DFT results

compound & symmetry & theory & result & experiment \\
\hline
Eu(OH)At & Pnma, No. 62 & r²SCAN shifted to the HSE06 gap & long-wavelength refractive index 2.03; high-frequency relative permittivity 4.10; optical constant n at 589 nm 2.13; double refraction at long wavelengths 0.045; refractive-index anisotropy at 589 nm 0.057; direct absorption onset at α = 1 μm⁻¹ 2.76 eV & - \\
NpHBr2 & P63/mmc, No. 194 & r²SCAN+rVV10 shifted to the HSE06 gap & long-wavelength refractive index 2.06; high-frequency relative permittivity 4.25; optical constant n at 589 nm 2.12; double refraction at long wavelengths 0.099; refractive-index anisotropy at 589 nm 0.120; Abbe value 24 & - \\
AmB4O8 & C2/c, No. 15 & r²SCAN shifted to the HSE06 gap & long-wavelength refractive index 2.18; high-frequency relative permittivity 4.73; optical constant n at 589 nm 2.65; double refraction at long wavelengths 0.260; refractive-index anisotropy at 589 nm 0.839; direct absorption onset at α = 1 μm⁻¹ 1.91 eV & - \\
C13H11NS2 & P-1 & r²SCAN+rVV10 shifted to the HSE06 gap & long-wavelength refractive index 1.95; high-frequency relative permittivity 3.80; optical constant n at 589 nm 2.05; double refraction at long wavelengths 0.529; refractive-index anisotropy at 589 nm 0.668; Abbe value 9.8 & - \\
Rb2AgBi & Cmcm, No. 63 & r²SCAN+rVV10 shifted to the HSE06 gap & long-wavelength refractive index 2.76; high-frequency relative permittivity 7.63; optical constant n at 589 nm 4.03; double refraction at long wavelengths 0.524; refractive-index anisotropy at 589 nm 1.027; direct absorption onset at α = 1 μm⁻¹ 1.81 eV & - \\
Ca(O2)Cl2 & C2/m & r²SCAN+rVV10 shifted to the HSE06 gap & long-wavelength refractive index 1.55; high-frequency relative permittivity 2.39; optical constant n at 589 nm 1.56; double refraction at long wavelengths 0.117; refractive-index anisotropy at 589 nm 0.122; Abbe value 56 & Ca(O2)Cl2 (phase not stated): refractive index = 1.545 (single crystal, at 589 nm, least principal value) \\
K2Sr2UO6 & C2/m, No. 12 & r²SCAN shifted to the HSE06 gap & long-wavelength refractive index 1.75; high-frequency relative permittivity 3.06; optical constant n at 589 nm 1.78; double refraction at long wavelengths 0.086; refractive-index anisotropy at 589 nm 0.094; Abbe value 35 & - \\
NaAgCeCl6 & P-31c & r²SCAN+rVV10 shifted to the HSE06 gap & long-wavelength refractive index 1.95; high-frequency relative permittivity 3.80; optical constant n at 589 nm 2.37; double refraction at long wavelengths 0.120; refractive-index anisotropy at 589 nm 0.482; direct absorption onset at α = 1 μm⁻¹ 2.24 eV & - \\
TaP2O7 & Pa-3, No. 205 & r²SCAN shifted to the HSE06 gap & long-wavelength refractive index 1.89; high-frequency relative permittivity 3.57; optical constant n at 589 nm 1.33; direct absorption onset at α = 1 μm⁻¹ 1.57 eV; calculated absorption onset relative to the band gap 0.05 eV; direct absorption onset at α = 10 μm⁻¹ 1.66 eV & - \\
C18H20Li2O12 & P-1, No. 2 & r²SCAN+rVV10 shifted to the HSE06 gap & long-wavelength refractive index 1.80; high-frequency relative permittivity 3.23; optical constant n at 589 nm 1.89; double refraction at long wavelengths 0.467; refractive-index anisotropy at 589 nm 0.599; direct absorption onset at α = 1 μm⁻¹ 2.63 eV & - \\
ScGaAl2O6 & C2/c, No. 15 & r²SCAN shifted to the HSE06 gap & long-wavelength refractive index 1.80; high-frequency relative permittivity 3.25; optical constant n at 589 nm 1.83; double refraction at long wavelengths 0.046; refractive-index anisotropy at 589 nm 0.048; Abbe value 52 & - \\
CuCoF5 & C2/c, No. 15 & r²SCAN+U shifted to the HSE06 gap & long-wavelength refractive index 1.65; high-frequency relative permittivity 2.73; optical constant n at 589 nm 1.69; double refraction at long wavelengths 0.246; refractive-index anisotropy at 589 nm 0.288; Abbe value 21 & - \\
S2O5F2 & P-421c, No. 114 & r²SCAN+rVV10 shifted to the HSE06 gap & long-wavelength refractive index 1.52; high-frequency relative permittivity 2.32; optical constant n at 589 nm 1.53; double refraction at long wavelengths 0.043; refractive-index anisotropy at 589 nm 0.044; Abbe value 80 & - \\
Na2UGeSe4 & P2/m, No. 10 & r²SCAN+rVV10 shifted to the HSE06 gap & long-wavelength refractive index 2.66; high-frequency relative permittivity 7.09; optical constant n at 589 nm 2.99; double refraction at long wavelengths 0.328; refractive-index anisotropy at 589 nm 0.605; direct absorption onset at α = 1 μm⁻¹ 2.13 eV & - \\
Rb2AsCl5 & I4mm, No. 107 & r²SCAN+rVV10 shifted to the HSE06 gap & long-wavelength refractive index 1.83; high-frequency relative permittivity 3.33; optical constant n at 589 nm 1.88; double refraction at long wavelengths 0.172; refractive-index anisotropy at 589 nm 0.206; Abbe value 21 & - \\
MnCrSnO6 & P42nm, No. 102 & r²SCAN+U shifted to the HSE06 gap & long-wavelength refractive index 2.52; high-frequency relative permittivity 6.34; optical constant n at 589 nm 2.82; double refraction at long wavelengths 0.039; refractive-index anisotropy at 589 nm 0.001; direct absorption onset at α = 1 μm⁻¹ 2.31 eV & - \\
La3InO6 & Cmc21, No. 36 & r²SCAN shifted to the HSE06 gap & long-wavelength refractive index 1.99; high-frequency relative permittivity 3.95; optical constant n at 589 nm 2.03; double refraction at long wavelengths 0.051; refractive-index anisotropy at 589 nm 0.057; Abbe value 33 & - \\
C18H21O6P & P1, No. 1 & r²SCAN+rVV10 shifted to the HSE06 gap & long-wavelength refractive index 1.66; high-frequency relative permittivity 2.76; optical constant n at 589 nm 1.69; double refraction at long wavelengths 0.182; refractive-index anisotropy at 589 nm 0.200; Abbe value 35 & - \\
AgPuH2Br8 & P-1, No. 2 & r²SCAN+rVV10 shifted to the HSE06 gap & long-wavelength refractive index 2.33; high-frequency relative permittivity 5.44; optical constant n at 589 nm 2.00; double refraction at long wavelengths 0.494; refractive-index anisotropy at 589 nm 0.658; direct absorption onset at α = 1 μm⁻¹ 1.05 eV & - \\
Ba2SrZn3F12 & R-3m, No. 166 & r²SCAN shifted to the HSE06 gap & long-wavelength refractive index 1.51; high-frequency relative permittivity 2.28; optical constant n at 589 nm 1.52; double refraction at long wavelengths 0.017; refractive-index anisotropy at 589 nm 0.017; Abbe value 91 & - \\
PtAgTlH6 & P312, No. 149 & r²SCAN shifted to the HSE06 gap & long-wavelength refractive index 2.45; high-frequency relative permittivity 5.99; optical constant n at 589 nm 2.64; double refraction at long wavelengths 0.090; refractive-index anisotropy at 589 nm 0.132; direct absorption onset at α = 1 μm⁻¹ 3.09 eV & - \\
ZnV2Te2O10 & P-1 & r²SCAN shifted to the HSE06 gap & long-wavelength refractive index 2.36; high-frequency relative permittivity 5.57; optical constant n at 589 nm 2.50; double refraction at long wavelengths 0.243; refractive-index anisotropy at 589 nm 0.316; Abbe value 12 & - \\
CaReO3 & Imm2, No. 44 & r²SCAN shifted to the HSE06 gap & long-wavelength refractive index 2.23; high-frequency relative permittivity 4.99; optical constant n at 589 nm 2.44; double refraction at long wavelengths 0.539; refractive-index anisotropy at 589 nm 0.889; direct absorption onset at α = 1 μm⁻¹ 2.33 eV & - \\
elpasolite Cs2NaScF6 & - & r²SCAN shifted to the HSE06 gap & long-wavelength refractive index 1.50; high-frequency relative permittivity 2.26; optical constant n at 589 nm 1.51; Abbe value 90; direct absorption onset at α = 1 μm⁻¹ 9.46 eV; calculated absorption onset relative to the band gap 0.02 eV & - \\